Computed values

Ir2Rh [I41/amd]; DFT-HSE06 (remark: doubtful: it includes the strain energy of another functional's geometry); formation enthalpy: -0.01 eV per atom
monoclinic MgZr3Pt2PdAl2 [Cm], neutral Al vacancy, 27-atom cell, from the pure elements; PET-MAD-S 1.6 (machine-learned potential); E_f: 2.37 eV
hexagonal InGaO3 [P63/mmc], P substituting for Ga, 16.7% P; MS2; calculated largest eigenvalue gap in the neighborhood of the Fermi level: 1.321 eV; calculated highest occupied to lowest unoccupied eigenvalue gap: 0.000 eV; vs lab value: undoped InGaO3 (β-Ga2O3 type, C2/m): band gap = 3.3 eV (approximate)
monoclinic CaPdZn2Ge [C2], Al at the Zn position (5-fold site), 1 in 10; DFT-PBEsol; density of states within about 0.4 eV of the Fermi energy: 0.466 states/eV per atom